First-principles data

crystal; space group; functional; energy of the lowest non-altermagnetic order relative to the lowest altermagnetic order [meV per magnetic atom]
tetragonal RuCrBaH7; P42/mmc; DFT (r2SCAN); -29.8
triclinic MnCoF6; P-1; r2SCAN+U; -77.1
monoclinic lithium nickel dioxide; C2/c; r2SCAN+U; -10.2
monoclinic RuBi2O5; P21/c; DFT (r2SCAN); -111.7
monoclinic iron monoxide; C2/c; r2SCAN+U; -25.6
tetragonal manganous oxide; P42/mnm; r2SCAN+U; -3.7
orthorhombic Rb2CrCl5·H2O; Pnma; r2SCAN+U; -0.4
NiIrO4; P-421m; r2SCAN+U; -94.1
SrMnN; Cmcm; DFT (r2SCAN); -10.0
tetragonal TiMnO4; I41md; r2SCAN+U; -7.9
tetragonal TcCrO4; I41md; DFT (r2SCAN); -47.5
LiMo2O4; Cc; r2SCAN+U; -2.3
rhombohedral dimolybdenum trioxide; R-3c; r2SCAN+U; -195.1
tetragonal RuCoO4; I41md; r2SCAN+U; -20.6
tetragonal copper monoxide; P4/mbm; r2SCAN+U; -2.7
orthorhombic OsInO4; Pnc2; DFT (r2SCAN); -19.4
MoBO3; R-3c; DFT (r2SCAN); -0.8
tetragonal Al5Fe4; P4/m; DFT (r2SCAN); -8.3
hexagonal NiV2SbPo; P-6m2; DFT (r2SCAN); 0.0
monoclinic Li3Mn2C3O9F; Cc; r2SCAN+U; -0.4
rhombohedral VInO3; R3c; r2SCAN+U; -14.2
rhombohedral VAgI3; R3c; r2SCAN+U+rVV10; -4.3
orthorhombic CoMnW2B2; Pmn21; DFT (r2SCAN); -31.5
monoclinic Bi2O7Se; P21; DFT (r2SCAN); -15.9
monoclinic V2SrO5; C2/c; r2SCAN+U; -0.6
orthorhombic FeY3O6; Cmc21; r2SCAN+U; -4.3
monoclinic MnFeO5P; C2/c; r2SCAN+U; -4.8
perovskite cupric selenite; Pnma; r2SCAN+U+rVV10; -5.8
monoclinic vanadium(III) oxide hydroxide; Pc; r2SCAN+U; -34.8
tetragonal IrIn2O6; P42/mnm; DFT (r2SCAN); -30.2
monoclinic RuCuSrO5; C2/c; DFT (r2SCAN); -17.2
tetragonal PtNi2O4; P4122; r2SCAN+U; -12.2